Calculated properties

With r2SCAN, we obtain for an O atom (bonded to 3 Ga; 2.88 Å from the defect) at an O vacancy holding one H (charge +1; as H on metal; the missing O was bonded to 2 Ga and 1 Zn; nearest metals Ga at 2.1 Å, Zn at 2.4 Å, Ga at 2.5 Å, Ga at 2.6 Å and Zn at 3.2 Å) in amorphous Ga-Zn-O with Ga:Zn = 2:1 (remark: such values missed their lab check; a learned potential made the glass) a ¹⁷O QCC (C_Q) of 4.53 MHz and a quadrupolar asymmetry of 0.17. With transition-state theory on PBEsol with r2SCAN+rVV10's prefactor, we obtain for one Bi adatom at the A step of Zn(0001), the step with a square microfacet (remark: the same calculation in r2SCAN+rVV10 missed its lab check on barriers; only a scale, as the barrier is under 3 kT) a rate constant k(100 °C) per path for terrace hops of 6.8e+10 s⁻¹, a rate constant k(250 °C) per path for terrace hops of 1.6e+11 s⁻¹ and a rate constant k(400 °C) per path for terrace hops of 2.6e+11 s⁻¹. Calculations on the reaction O-H* + WF6 → O-WF5* + HF (first ligand exchange) on TiN(111) surface with every next-layer N site taken by O and H bound to one O in three (lateral cell area of 0.93 nm²) with rev-vdW-DF2//r2SCAN+rVV10 (remark: r2SCAN+rVV10 missed its lab check on barriers) yield a ΔE‡ (from the adsorbed state) of 0.79 eV, an apparent barrier referenced to separated reactants of 0.03 eV, a barrier for the back reaction of the adsorbed products of 0.45 eV and a ΔE‡_overall, largest rise from any state to a subsequent one, desorption step included of 0.79 eV. Calculations on an ordered monolayer of the carboxylic acid C5H10O2 (R-COOH → RCOO* + ½ H2, R = butyl) on uncoated θ-TaN(0001) whose outermost layer is Ta (5.38 molecules/nm², 2 per cell) with BEEF-vdW on rev-vdW-DF2 geometries (remark: this kind of calculation missed its lab check; such changes were mostly too negative; a carboxylate has bent over, and binds through its carbon too) yield a work function change upon coating of -1.59 eV. With HSE06 ΔSCF, we obtain for an O atom (bonded to 4 Hf at 2.05 to 2.30 Å; 2.5 Å from the defect's centre; 3.4 Å into the amorphous HfO2 from the interface) at an O vacancy (charge +2; 2.7 Å into the amorphous HfO2 from the interface) in a stack of HfO2 on Si(001) (remark: atoms' shifts narrowly missed their lab check; one small model of the interface; includes a wider rearrangement of the stack; atoms move off their sites) an O 1s CLS vs. mean BE inside defect-free a-HfO2 of 0.47 eV. Calculations on Pt diffusing by the vacancy mechanism in ZrSi2 (zirconium disilicide) (#63) (replacing Zr, paired with a vacancy on the Zr sublattice, axis lengths c < a < b) with optB86b-vdW on r2SCAN geometries (remark: not checked against measurements; activation energies built on it missed their lab check) yield an activation energy for migration in the [100] direction of 3.29 eV, an upper limit of the migration energy within the (010) plane of 3.68 eV, an upper limit on the migration energy for diffusion in all three dimensions of 4.76 eV and a highest saddle-point energy for solute jumps, relative to the most stable solute–vacancy pair of 3.29 eV. Calculations on a single-atom Ti adsorbate on free-standing monolayer 2H-WSe2 at −2% biaxial strain with dielectric-dependent range-separated hybrid r2SCAN (remark: such values missed their lab check) yield a charge-state transition level (+2/+1) referenced to the VBM of 0.18 eV, a charge-state transition level (+2/+1) under the CBM of 2.49 eV and a (+2/+1) transition level referenced to vacuum of -5.52 eV. With PBEsol ΔSCF on r2SCAN+rVV10 geometries, we obtain for a C atom (in C5MoO5; bonded to O and Mo; one of 2 alike) of reacted Mo(CO)6 (split into C5MoO5 (on Ni) and CO (on Ni)) on clean Ni(111) (surface coverage 1.20 nm⁻²) (remark: its lab check passed, but had no case like this; other products may be lower) an EB(C 1s) (EF = 0, calibrated to one experimental line) of 285.57 eV. With r2SCAN, we obtain for P_Al at the IrAl(110)/α-quartz SiO2(0001) coincidence interface with O-terminated SiO2 (areal solute density 1/1.27 nm⁻², commensurate 10:6 surface cells, θ = 0°, ε(SiO2) = 1.4%, -0.6%) (remark: not checked against measurements; an idealized interface, with no sites tried inside the SiO2; the partner has distorted; the host has moments that may be an artifact; the conductor would break within itself first; the fracture surfaces are metastable; the bare oxygen-rich face may have a lower form) an energy to move a solute from a substitutional site in bulk IrAl to the IrAl fracture surface (negative if bound) of -4.75 eV. Calculations on C on O's site next to Ga on Hf's site in HfZrO4 (Pc) (polar orthorhombic phase, Hf and Zr in alternate (001) planes, charge +1, on the O site with 2 Hf at 2.12 to 2.24 Å and 2 Zr at 2.15 to 2.26 Å) with r2SCAN (remark: such values missed their lab check, which had only other elements) yield an initial-state Zr 3d BE shift vs. pristine bulk (one atom, 2.8 Å from defect center) of -0.34 eV, an initial-state Hf 4f BE shift vs. pristine bulk (one atom, 3.1 Å from defect center) of 0.07 eV, an initial-state Zr 3d BE shift vs. pristine bulk (one atom, 3.2 Å from defect center) of 0.04 eV, an initial-state Zr 3d BE shift vs. pristine bulk (one atom, 3.5 Å from defect center) of 0.13 eV, an initial-state Zr 3d BE shift vs. pristine bulk (one atom, 3.6 Å from defect center) of 0.49 eV and an initial-state Zr 3d BE shift vs. pristine bulk (one atom, 5.5 Å from defect center) of 0.37 eV. With HSE06, we obtain for O_i near the a-Al2O3/a-In3GaZn2O8 interface (2.4 Å deep in amorphous In3GaZn2O8 measured from interface 1, +2 state with 2 Ga and 1 O neighbours, -2 state with 2 Ga and 1 Zn neighbours) (remark: one site in one model; a metastable level; the glass itself may hold the carrier; the defect moves or rebonds away from this site; its depth differs with its charge; this method missed its lab check) a (0/-1) charge transition level above the VBM of amorphous In3GaZn2O8 of 2.25 eV, a trap depth below the conduction band of amorphous In3GaZn2O8, 0/-1 transition of 0.02 eV, a (0/-1) charge transition level above the VBM of amorphous Al2O3 of 2.09 eV and a trap depth below the conduction band of amorphous Al2O3, 0/-1 transition of 3.35 eV. With PBE0-D3(BJ) on r2SCAN+rVV10 geometries, we obtain for one H2 molecule in amorphous Ta3N5 (at one cell's lowest site, centred 2.43 Å from the nearest atom of the undisturbed glass, closest contact H to N 2.11 Å) (remark: not checked against measurements; a learned potential made the glass; for the intact gas, which may also react with the glass) an insertion energy (from the gas phase, negative when bound) of 0.09 eV. Calculations on the gas-phase dissociative electron attachment e⁻ + Y(SMe)3 → Y(SMe)2 + SMe⁻ with CCSD(T)//ωB97X-D3(BJ) (remark: not checked against measurements) yield a thermochemical threshold at 0 K of 2.07 eV. Calculations on a surface O atom (bonded to H and 3 In; 0.1 Å above the adsorbate-free surface's top heavy atom) beside reacted HF (split into F (on In) and H (on O)) on bixbyite In2O3 exposing an adsorbate-free (111) plane (surface coverage 0.56 nm⁻²) with PBEsol ΔSCF on r2SCAN+rVV10 geometries (remark: its lab check passed, but had no case like this; other products may be lower) yield an O 1s BE (vs. E_vac of the adsorbate-free surface, one-point calibration to experiment) of 537.12 eV and an O 1s binding energy shift relative to the substrate peak of 2.01 eV. Calculations on Ni_Sc substitution at the Σ5 (310)[001] STGB in Cu3Au-type Al3Sc (with 0.95 solute atoms per square nanometre) with r2SCAN (remark: not checked against measurements) yield a lowest segregation energy relative to the same kind of site in bulk Al3Sc (negative if bound) of -1.22 eV. Calculations on the band of the O-H stretch of OH bonded to Hf and Ru (one mode per cell) at the reacting site after the step O-H* + Ru(EtCp)(dmpd) → O-Ru(EtCp)* + Hdmpd (dmpd = 2,4-dimethylpentadienyl) on hydroxylated (-111)-oriented monoclinic HfO2 surface with 2.3 × 10¹⁴ terminal and 2.3 × 10¹⁴ bridging OH per cm² (A_cell = 1.3 nm²) with r2SCAN+rVV10 (remark: the product may have lower forms) yield a d_avg of the bonds involved in the stretching mode of 0.959 Å and a Cartesian IFC between the bonded atoms in the bond direction of 50.3 eV/Å². With PW6B95-D3(BJ)//ωB97X-D3(BJ), we obtain for the product complex of the gas-phase ligand exchange SiH(CH3)2(N(CH3)2) + Al(CH3)3 → Si(CH3)3(N(CH3)2) + AlH(CH3)2 (2S+1 = 1) (remark: not checked against measurements) a H_rel (298 K, separated reactants as zero) of -111.5 kJ/mol. Calculations on an ordered monolayer of the phosphonic acid C11H23O3P (R-PO(OH)2 → RPO3H* + H*, R = undec-10-enyl, H* on a surface anion) on bare AlN(10-10) surface (2.59 molecules/nm², 2 per cell) with rev-vdW-DF2 (remark: this kind of calculation missed its lab check; such changes were mostly too negative; protons moved, so the layer isn't quite the equation's product) yield a Φ_coated − Φ_uncoated (step in E_vac at zero band bending) of 0.94 eV. Calculations on crystalline AlAs (F-43m) containing 6.25 Se_As impurities per hundred As sites (1.4×10²¹ cm⁻³) (periodic dopants in charge state q = 0, undoped lattice parameters from r2SCAN, w/o SOC) with r2SCAN (remark: the same calculation in HSE06 missed its lab check) yield a Fermi energy measured from the top of the valence band of 2.332 eV, a conduction-electron optical mass m_opt of 0.437 m₀ and a Drude plasma frequency of 2.07 eV. Calculations on the gas-phase reaction MoH2Cp2 + Si(CH3)(OSiH3)3 → MoH2(CH3)Cp + Si(OSiH3)3(cyclo[CHCHCHCHCH]) (second reactant: a molecular model of a methyl; surface modeled: a low-k organosilicate) with transition-state theory with Eckart tunneling on PBE0-D3(BJ)//ωB97X-D3(BJ) (remark: not checked against measurements) yield a log10 of the high-pressure-limit rate constant (cm³ molecule⁻¹ s⁻¹) at 100 °C of -61.4, a log10 of the high-pressure-limit rate constant (cm³ molecule⁻¹ s⁻¹) at 200 °C of -51.9, a log10 of the high-pressure-limit rate constant (cm³ molecule⁻¹ s⁻¹) at 300 °C of -45.7 and a log10 of the high-pressure-limit rate constant (cm³ molecule⁻¹ s⁻¹) at 400 °C of -41.4. With CCSD(T)//ωB97X-D3(BJ), we obtain for gaseous BCl2(NEt2) (name: dichloro(diethylamino)borane) a vertical ionisation energy (VIE) of 9.44 eV. Calculations on the band of the bend of CH bonded to two C and Ru (mixed with the C-C stretch of CH bonded to two C and Ru; the 2nd highest in wavenumber of 3 such; 3 modes per cell) at the reacting site before the step O-Ru(EtCp)* + N2H4 → O-Ru(NHNH2)* + EtCpH (earlier: Ru(EtCp)(dmpd) binds at O-H and loses dmpd as Hdmpd; dmpd = 2,4-dimethylpentadienyl) on α-cristobalite SiO2(101) surface with 4.9 single silanol groups per nm² (A_cell = 1.6 nm²) with PBEsol (remark: not checked against measurements; another conformer than in r2SCAN+rVV10) yield an IR band intensity per simulation cell (electric field along the surface normal) of 82 km/mol. With HSE06, we obtain for an O vacancy with added 2 H near the interface of SiO2 on relaxed Si0.25Ge0.75(001) (0.0 Å from interface 1 on the amorphous SiO2 side) (remark: one site in one model; the passivant doesn't stay bonded at the defect; this method missed its lab check) an a_iso (29Si, atom with the most spin, q = +1) of -287.2 MHz. Calculations on one impact of a neutral 25 eV Ar atom on adsorbate-free buckled-dimer Ge(100)-p(2×2) surface (along the normal, straight-in line passing 1.00 Å from Ge (z = −1.6 Å) and 1.57 Å from Ge (z = −3.0 Å), z from the top, slab at 0 K, when the projectile feels its largest force) with r2SCAN+rVV10 on r2SCAN geometries (remark: not checked against measurements; one trajectory, not a mean) yield a potential energy with respect to the substrate at rest and the projectile at infinite separation of 11.00 eV. Calculations on F⁻-assisted Ge–Si bond oxidation by H2O2 in water for the GeH(SiH3)2-SiH3 cluster model of SiGe (3 additional explicit waters, 1 M preassociated etchant, alternative (not the lowest) path, multistep oxidation) with ωB97M-V/SMD//B3LYP-D4 (remark: this method missed its lab check; rough, as a constrained structure stands in for a saddle; ωB97M-V's barriers for Ge and SiGe are far above those from measured etch rates) yield a Gibbs energy of activation at 25 °C taken as the largest increase from the reactants or any preceding minimum of 93.1 kJ/mol. Calculations on Nb-alloyed KTaO3 perovskite with 2 Nb on the Ta sublattice per 8 formula units (single SQS supercell, relaxed to zero stress, Cm symmetry, pseudocubic lattice with a ≤ b ≤ c, monodomain at 0 K, strain clamped) with PBEsol (remark: the same calculation in r2SCAN+rVV10 missed its lab check; functionals disagree on how polar it is; seems to include a switch that may be irreversible; the cell is polar, so this may be a frozen ferroelectric's response; the soft mode is very sensitive to the pseudopotentials) yield a dielectric constant along b between fields of ±1 MV/cm of 191, a polarization change ΔP along b under a field of 1 MV/cm applied in the stiffer sense of 9.30 μC cm⁻², an energy storage density at 1 MV/cm along b, in the stiffer direction of 3.68 J/cm³, a field-induced polarization at 1 MV/cm along b in the softer sense of 24.43 μC cm⁻² and an energy storage density at 1 MV/cm along b, in the softer direction of 3.54 J/cm³. With DD-r2SCAN, we obtain for the S_P–C_P pair in zinc-blende indium monophosphide (#216) (most favourable atomic arrangement for each defect charge) a P_min (q = 0), lowest principal value of the elastic dipole tensor Pij (P > 0 for expansion) of -9.4 eV, a P2 (q = 0), elastic dipole tensor eigenvalue with P1 ≤ P2 ≤ P3 (positive for expansion) of -9.4 eV and a highest principal component of the elastic dipole tensor, P_max (charge state 0, positive for expansion of the host) of -8.5 eV. With r2SCAN ΔSCF on r2SCAN+rVV10 geometries, we obtain for a surface O atom (bonded to H and 3 Zn; level with the adsorbate-free surface's top heavy atom) beside reacted acetic acid (split into C2H3O2 (on Zn) and H (on O)) on bare wurtzite ZnO(10-10) (coverage 0.75 per nm²) (remark: other products may be lower) an O 1s BE (vs. E_vac of the adsorbate-free surface, one-point calibration to experiment) of 537.63 eV, an O 1s binding energy shift relative to the substrate peak of 2.16 eV, an O 1s XPS shift due to initial-state effects, measured from the substrate's own peak of 1.04 eV and a final-state component of the O 1s CLS (referenced to the substrate line) of 1.12 eV. With r2SCAN+rVV10, we obtain for polar orthorhombic (Pca21) Hf0.5Zr0.5O2 with Al on 6.25% of the cation sites and P on 6.25% of the cation sites (fully relaxed Hf14Zr14Al2P2O64 supercell, one special quasi-random structure) (remark: not checked against measurements) a lattice parameter a of 5.259 Å, a b-axis length of 5.006 Å and a lattice parameter c of 5.075 Å. Calculations on an O atom (bonded to 3 In and 1 Ga at 1.98 to 2.28 Å) in amorphous In-Ga-O with In:Ga = 3:1 (quenched sample no. 5, free of defects) with LAK on r2SCAN geometries (remark: such values missed their lab check; a learned potential made the glass; the sign means little, as η is near 1) yield a ¹⁷O QCC (C_Q) of -1.46 MHz. Calculations on an In atom (with a share of the trapped electrons; neighbours O at 2.15, 2.25, 2.31 and 2.31 Å; nearest metal In at 2.77 Å; 2.65 Å from the defect) at interstitial H (charge -1; as a hydroxyl; nearest metals In at 2.5 Å, Zn at 2.5 Å, In at 2.6 Å, In at 2.7 Å and In at 3.0 Å) in amorphous In-Zn-O with In:Zn = 2:1 with r2SCAN (remark: a learned potential made the glass; it may ionize in a larger cell; metals trap two of the electrons, and in HSE06 such forms are almost never as stable as charge +1) yield an increase in s-electron count within the atomic sphere relative to the same atom without the defect of 0.14. With r2SCAN+rVV10, we obtain for a single Mn adatom on Ag(111) under 3% of biaxial tension a dTS(ad–Ag), shortest, lowest-barrier hop of 2.59 Å, an elevation above the unadsorbed surface's outermost atom at the activated state of the easiest hop of 1.95 Å, a Bader charge at the saddle point for the most favorable hop of 0.55 e and a size of the adatom's Hirshfeld spin moment at the activated state of the easiest hop of 4.97 Bohr magnetons.